First-principles data

HSE06 ΔSCF on r2SCAN+rVV10 geometries predicts that a surface Al atom (bonded to 5 O; 1.1 Å below the adsorbate-free surface's top heavy atom; one of 2 alike) beside reacted NF3 (split into NO (with O from the slab, with no bond to the surface) and 3 × F (on Al)) on bare (0001) surface of α-Al2O3 (coverage 0.73 per nm²) (remark: its lab check passed, but had no case like this; its calibration, in a metal, may not carry over; other products may be lower) has a core-level Al 2p3/2 binding energy (from the vacuum level of the adsorbate-free surface, calibrated to one measured line) of 78.70 eV. r2SCAN ΔSCF on r2SCAN+rVV10 geometries predicts that a surface Al atom (bonded to 6 Ni and 4 Al, and to I of the adsorbate; level with the adsorbate-free surface's top heavy atom; one of 2 alike) beside reacted TiI4 (split into I3Ti (on Ni) and I (on Al and Ni)) on pristine NiAl(110) (coverage 1.08 per nm²) (remark: its lab check passed, but had no case like this; its calibration, in a metal, may not carry over; other products may be lower) has a core-level Al 2p3/2 binding energy (from the Fermi level, calibrated to one measured line) of 72.64 eV. RPBE ΔSCF on r2SCAN+rVV10 geometries predicts that an Al atom (bonded to 3 C, and to O of the surface) of intact adsorbed AlMe3 on Mo(110), with half a layer of O in threefold hollows (2×1) (coverage 0.89 per nm²) (remark: its lab check passed, but had no case like this; its calibration, in a metal, may not carry over; at best metastable, as a reacted form is lower) has a core-level Al 2p3/2 binding energy (from the Fermi level, calibrated to one measured line) of 72.88 eV. r2SCAN ΔSCF on r2SCAN+rVV10 geometries predicts that a surface Al atom (bonded to 3 N, and to C of the adsorbate; 0.1 Å above the adsorbate-free surface's top heavy atom) beside reacted CF2 (split into CF (on Al and N) and F (on Al)) on pristine AlN(10-10) (coverage 1.08 per nm²) (remark: its lab check passed, but had no case like this; its calibration, in a metal, may not carry over; other products may be lower) has a core-level Al 2p3/2 binding energy (from the vacuum level of the adsorbate-free surface, calibrated to one measured line) of 78.42 eV. r2SCAN ΔSCF on r2SCAN+rVV10 geometries predicts that a surface Al atom (bonded to 9 Al, and to C of the adsorbate; 0.1 Å above the adsorbate-free surface's top heavy atom) beside the adsorbed product of the step Mo(CO)6 → Mo(CO)5* + CO* on adsorbate-free Al (111) facet (coverage 0.91 per nm²) (remark: its lab check passed, but had no case like this; the product may have lower forms) has a core-level Al 2p3/2 binding energy (from the Fermi level, calibrated to one measured line) of 72.93 eV, a core-level Al 2p3/2 binding-energy shift (relative to the substrate's own line) of 0.28 eV, an initial-state part of the Al 2p3/2 shift (relative to the substrate's own line) of 0.19 eV and a final-state (screening) part of the Al 2p3/2 shift (relative to the substrate's own line) of 0.09 eV. RPBE ΔSCF on r2SCAN+rVV10 geometries gives a surface Al atom (bonded to 6 Ru and 3 Al, and to F of the adsorbate; level with the adsorbate-free surface's top heavy atom) beside reacted MoF6 (split into F5Mo (on Al and Ru) and F (on Al and Ru)) on pristine RuAl(110) (coverage 1.00 per nm²) (remark: its lab check passed, but had no case like this; its calibration, in a metal, may not carry over; other products may be lower) a core-level Al 2p3/2 binding energy (from the Fermi level, calibrated to one measured line) of 72.34 eV. r2SCAN ΔSCF on r2SCAN+rVV10 geometries gives an Al atom (bonded to 4 O of the surface) of the adsorbed product of the step O-H* + (O)2AlCl* → (O)3Al* + HCl (earlier: AlCl3 monomer binds at O-H and loses Cl as HCl, then the grafted group loses Cl as HCl to another O-H) on amorphous SiO2 with 4.1 OH per nm² (coverage 0.69 per nm²) (remark: its lab check passed, but had no case like this; one small patch, and a learned potential made the glass; the surface is metastable, as it has a lower form; its calibration, in a metal, may not carry over; the product may have lower forms) a core-level Al 2p3/2 binding energy (from the vacuum level of the adsorbate-free surface, calibrated to one measured line) of 81.18 eV. RPBE ΔSCF on r2SCAN+rVV10 geometries predicts that an Al atom (bonded to 3 C) of gaseous trimethylaluminium (AlMe3) (isolated molecule) (remark: its lab check passed, but lacked some of these elements; its calibration, in a metal, may not carry over) has a core-level Al 2p3/2 binding energy (from the vacuum level, calibrated to one measured line) of 79.28 eV. HSE06 ΔSCF on r2SCAN+rVV10 geometries gives an Al atom (bonded to 3 C, and to Si of the surface) of intact adsorbed AlEt3 on bare (100)-oriented silicon surface with asymmetric dimers in a primitive (2×2) pattern (coverage 0.85 per nm²) (remark: its lab check passed, but had no case like this; its calibration, in a metal, may not carry over; at best metastable, as a reacted form is lower) a core-level Al 2p3/2 binding energy (from the vacuum level of the adsorbate-free surface, calibrated to one measured line) of 76.48 eV. HSE06 ΔSCF on r2SCAN+rVV10 geometries predicts that an Al atom (bonded to 3 C, and to O of the surface) of intact adsorbed AlEt3 on bare a-InGaZnO4 (coverage 0.86 per nm²) (remark: its lab check passed, but had no case like this; one small patch, and a learned potential made the glass; its calibration, in a metal, may not carry over; at best metastable, as a reacted form is lower) has a core-level Al 2p3/2 binding energy (from the vacuum level of the adsorbate-free surface, calibrated to one measured line) of 78.69 eV. r2SCAN ΔSCF on r2SCAN+rVV10 geometries predicts that an Al atom (bonded to 2 C and Cl, and to O of the surface) of intact adsorbed AlMe2Cl on hydroxylated MgO(111) surface with 13.1 bridging OH groups per nm² (coverage 1.09 per nm²) (remark: its lab check passed, but had no case like this; its calibration, in a metal, may not carry over) has a core-level Al 2p3/2 binding energy (from the vacuum level of the adsorbate-free surface, calibrated to one measured line) of 76.50 eV.